{"compound": "(11-20) Cd2MgSeTe2 surface", "space_group": "P3m1", "system": "thickness t = 4.5 Å", "method": "HSE06@PBE", "computed band-gap energy [eV]": 2.9}
{"compound": "ZrSi2-type hafnium disilicide", "system": "neutral point defect Va_{Si} (next to 6 Hf and 2 Si), Hf-rich limit, 30-atom supercell", "method": "optB86b-vdW", "remark": "doubtful: it includes the strain energy of another functional's geometry", "formation energy [eV]": 0.0}
{"compound": "GeBiSbTe4", "space_group": "C2/m", "method": "LDA", "computed band-gap energy [eV]": 0.0, "observed": "GeBiSbTe4 (trigonal, R-3m): band gap = 0.2 eV"}
{"compound": "ordered Si0.5Ge0.25Sn0.25", "space_group": "R3m", "system": "point defect Sb_{Ge}, 25% Sb doping, -2.4% biaxial strain in the (0001) plane", "method": "PBE", "density of electronic states g(E) within roughly 0.4 eV on either side of the Fermi level [states/eV per atom]": 0.214}
{"compound": "KInTe2", "space_group": "I4/mcm", "system": "neutral K-on-In antisite, 32-atom cell, from the pure elements", "method": "PET-OMat-S (machine-learned potential)", "formation energy [eV]": 0.9}
{"compound": "Al4PAs2Sb", "space_group": "P-42m", "method": "PET-OMat-S (machine-learned potential)", "cell volume per atom [A^3/atom]": 24}
{"compound": "LiCu2VS4", "space_group": "P-42m", "method": "PBEsol", "remark": "doubtful: the cell and its end members may not have kept one structure", "E_mix (ref. Cu3VS4 and Li3VS4, both P-43m) [meV per atom]": -5.483}
{"compound": "(010) Mg2Hg2ZnTe5 surface", "space_group": "Cm", "system": "thickness t = 6.8 Å", "method": "r2SCAN", "IP [eV]": 5.5}